Calculated properties

1. Sc3BC3 (space group P4/mmm), (110) surface, 4.7 Å film: DFT (LDA) WF 3.96 eV
2. Ti2NbRu3, (110) film, ~9 Å thick ({110} of the parent cubic lattice), outermost Ru replaced by Ir: DFT-r2SCAN WF 4.46 eV